Relaxed structures from a DFT study of S on As's site next to Zn on Ga's site in InGaAs2 (P-4m2); In and Ga in alternate (001) planes (the real alloy is mostly random)

They can include metastable forms, forms that only their symmetry keeps from distorting, and reference structures, such as a clean host or a free molecule. Many lattices were held, and may come from another functional. Learned potentials proposed many of the starting structures, and made any amorphous part.

A supercell with the defect (31 As, 15 Ga, 16 In, 1 S and 1 Zn atoms), relaxed in r2SCAN:
64
Lattice="8.306 -8.306 0 8.306 8.306 0 0 0 11.8449" pbc="T T T"
In 8.3 -8.277 0.008
In 8.332 -4.111 0.023
In 8.329 -0.008 0.018
In 12.457 0.021 0.003
In 4.152 4.153 0.001
In 8.301 4.152 0.003
As 8.301 -6.21 1.603
S 4.085 -2.076 1.573
As 8.293 -2.06 1.607
As 12.47 -2.069 1.598
As 4.158 2.065 1.616
As 8.3 2.081 1.6
As 12.464 2.104 1.616
As 8.306 6.239 1.581
Ga 10.369 -2.084 2.936
Ga 6.238 -6.228 2.996
Ga 10.373 -6.232 2.963
Zn 6.243 -2.087 2.973
Ga 6.239 2.058 2.994
Ga 10.372 2.065 2.96
Ga 6.234 6.22 2.971
Ga 10.355 6.226 2.961
As 6.21 -4.153 4.3
As 10.381 -4.156 4.323
As 2.096 -0.009 4.318
As 6.214 -0.019 4.296
As 10.383 -0.012 4.322
As 14.535 -0.016 4.324
As 6.229 4.148 4.323
As 10.404 4.15 4.314
In 8.307 -8.3 5.92
In 4.181 -4.153 5.922
In 8.276 -4.148 5.898
In 12.457 -4.14 5.926
In 4.185 0.029 5.919
In 8.279 0.011 5.896
In 12.457 0.012 5.925
In 8.309 4.164 5.917
As 8.31 -6.219 7.525
As 4.156 -2.065 7.508
As 8.303 -2.07 7.505
As 12.458 -2.067 7.522
As 4.151 2.087 7.528
As 8.308 2.077 7.519
As 12.458 2.084 7.528
As 8.308 6.235 7.521
Ga 6.229 -2.086 8.871
Ga 10.377 -2.087 8.877
Ga 2.083 2.07 8.89
Ga 6.227 2.06 8.891
Ga 10.386 2.062 8.883
Ga 14.532 2.072 8.895
Ga 6.228 6.219 8.884
Ga 10.391 6.219 8.869
As 10.384 -4.165 10.243
As 10.385 -0.008 10.242
As 14.536 -0.009 10.25
As 6.23 4.14 10.247
As 10.377 4.153 10.246
As 6.243 -4.141 10.269
As 2.069 -0.024 10.251
As 6.24 -0.031 10.266
In 4.145 0.016 11.842
In 12.45 4.158 11.842

A supercell with the defect (31 As, 15 Ga, 16 In, 1 S and 1 Zn atoms), relaxed in HSE06:
64
Lattice="8.306 -8.306 0 8.306 8.306 0 0 0 11.8449" pbc="T T T"
In 8.301 -8.277 0.007
In 8.332 -4.115 0.024
In 8.332 -0.011 0.019
In 12.458 0.021 0.001
In 8.3 4.149 0.003
In 4.151 4.153 0.002
As 8.301 -6.212 1.601
S 4.074 -2.076 1.559
As 8.299 -2.062 1.602
As 12.471 -2.068 1.593
As 4.158 2.066 1.613
As 8.3 2.08 1.596
As 12.463 2.103 1.611
As 8.306 6.238 1.575
Ga 10.373 -2.084 2.937
Ga 6.237 -6.232 2.997
Ga 10.374 -6.232 2.963
Zn 6.236 -2.086 2.969
Ga 6.238 2.062 2.996
Ga 10.373 2.065 2.959
Ga 6.235 6.221 2.968
Ga 10.355 6.226 2.959
As 6.211 -4.16 4.308
As 10.383 -4.156 4.328
As 2.098 -0.008 4.323
As 6.214 -0.012 4.306
As 10.383 -0.01 4.326
As 14.535 -0.018 4.329
As 6.23 4.152 4.328
As 10.404 4.151 4.317
In 8.308 -8.3 5.92
In 4.181 -4.154 5.921
In 8.278 -4.15 5.898
In 12.458 -4.141 5.927
In 4.185 0.027 5.922
In 8.28 0.008 5.898
In 12.456 0.012 5.925
In 8.311 4.164 5.916
As 8.31 -6.219 7.52
As 4.157 -2.067 7.506
As 8.304 -2.072 7.503
As 12.459 -2.067 7.518
As 4.152 2.087 7.526
As 8.308 2.077 7.515
As 12.458 2.085 7.524
As 8.308 6.235 7.517
Ga 2.085 -2.086 8.87
Ga 6.23 -2.087 8.874
Ga 10.378 -2.086 8.878
Ga 2.082 2.071 8.888
Ga 6.228 2.06 8.892
Ga 10.385 2.063 8.882
Ga 14.532 2.072 8.894
Ga 6.228 6.22 8.884
As 10.383 -4.165 10.248
As 10.386 -0.006 10.245
As 10.373 4.154 10.25
As 6.241 -4.142 10.275
As 2.069 -0.022 10.254
As 6.241 -0.031 10.273
As 14.537 -0.009 10.253
As 6.229 4.14 10.251
In 4.144 0.019 11.84
In 12.446 4.156 11.839

A supercell with the defect (31 As, 15 Ga, 16 In, 1 S and 1 Zn atoms), relaxed in PBEsol:
64
Lattice="8.306 -8.306 0 8.306 8.306 0 0 0 11.8449" pbc="T T T"
In 8.299 -8.275 0.009
In 12.459 -4.151 -0.001
In 4.147 -4.143 0.002
In 8.332 -4.107 0.027
In 4.144 0.022 -0.001
In 8.331 -0.008 0.018
In 12.458 0.027 0.002
In 8.303 4.154 0.001
As 8.3 -6.207 1.605
S 4.097 -2.072 1.575
As 8.281 -2.055 1.615
As 12.47 -2.065 1.596
As 4.158 2.072 1.619
As 8.298 2.084 1.598
As 12.465 2.107 1.62
As 8.313 6.24 1.58
Ga 10.368 -2.086 2.933
Ga 6.239 -6.23 3.001
Ga 10.373 -6.234 2.963
Zn 6.216 -2.091 2.955
Ga 6.239 2.053 2.996
Ga 10.371 2.062 2.959
Ga 6.238 6.215 2.968
Ga 10.367 6.224 2.959
As 10.378 -4.156 4.324
As 6.206 -4.146 4.296
As 2.1 -0.009 4.321
As 6.214 -0.033 4.29
As 10.384 -0.014 4.322
As 14.535 -0.02 4.325
As 6.229 4.144 4.325
As 10.405 4.146 4.315
In 8.308 -8.298 5.917
In 4.18 -4.152 5.922
In 8.271 -4.14 5.896
In 12.455 -4.137 5.924
In 4.189 0.031 5.921
In 8.278 0.009 5.892
In 12.458 0.014 5.926
In 8.31 4.167 5.916
As 8.31 -6.214 7.521
As 4.156 -2.064 7.508
As 8.302 -2.066 7.508
As 12.458 -2.065 7.521
As 4.152 2.091 7.527
As 8.307 2.077 7.515
As 12.459 2.086 7.527
As 8.308 6.238 7.52
Ga 6.228 -2.09 8.874
Ga 10.378 -2.091 8.877
Ga 2.082 2.067 8.888
Ga 6.227 2.056 8.89
Ga 10.385 2.057 8.882
Ga 14.533 2.069 8.894
Ga 6.228 6.217 8.883
Ga 10.392 6.215 8.87
As 10.382 -4.168 10.245
As 10.385 -0.012 10.243
As 14.537 -0.011 10.25
As 6.231 4.137 10.246
As 10.379 4.149 10.247
As 6.245 -4.144 10.272
As 2.068 -0.026 10.252
As 6.242 -0.034 10.269

A supercell with the defect (31 As, 15 Ga, 16 In, 1 S and 1 Zn atoms), relaxed in RPBE:
64
Lattice="8.306 -8.306 0 8.306 8.306 0 0 0 11.8449" pbc="T T T"
In 8.299 -8.27 0.011
In 12.459 -4.15 -0.001
In 4.148 -4.146 -0.001
In 8.335 -4.103 0.026
In 8.336 -0.005 0.021
In 12.458 0.028 0.002
In 8.303 4.156 0.001
As 8.3 -6.203 1.605
S 4.09 -2.073 1.571
As 8.282 -2.054 1.616
As 12.47 -2.065 1.596
As 4.16 2.072 1.619
As 8.298 2.086 1.6
As 12.466 2.106 1.62
As 8.312 6.242 1.58
Ga 10.369 -2.088 2.933
Ga 6.239 -6.234 3.002
Ga 10.374 -6.234 2.963
Zn 6.209 -2.091 2.951
Ga 6.239 2.055 2.999
Ga 10.371 2.061 2.959
Ga 6.238 6.215 2.966
Ga 10.363 6.223 2.962
As 10.378 -4.157 4.324
As 6.204 -4.148 4.293
As 2.1 -0.009 4.321
As 6.211 -0.032 4.289
As 10.384 -0.016 4.32
As 14.535 -0.023 4.324
As 6.229 4.147 4.325
As 10.407 4.145 4.315
In 8.308 -8.297 5.918
In 4.181 -4.15 5.924
In 8.268 -4.141 5.894
In 12.455 -4.136 5.925
In 4.189 0.032 5.923
In 8.276 0.01 5.89
In 12.457 0.017 5.925
In 8.312 4.167 5.916
As 8.309 -6.214 7.522
As 4.155 -2.063 7.51
As 8.302 -2.067 7.506
As 12.459 -2.063 7.522
As 4.152 2.092 7.53
As 8.306 2.076 7.515
As 12.459 2.088 7.529
As 8.308 6.238 7.522
Ga 6.229 -2.09 8.873
Ga 10.377 -2.092 8.876
Ga 2.081 2.064 8.889
Ga 6.228 2.053 8.892
Ga 10.384 2.057 8.882
Ga 14.534 2.069 8.895
Ga 6.228 6.216 8.884
Ga 10.391 6.214 8.871
As 10.384 -4.169 10.242
As 10.386 -0.013 10.24
As 14.537 -0.012 10.249
As 6.231 4.136 10.245
As 10.379 4.148 10.246
As 6.247 -4.145 10.27
As 2.068 -0.028 10.252
As 6.245 -0.035 10.27
In 4.146 0.023 11.843
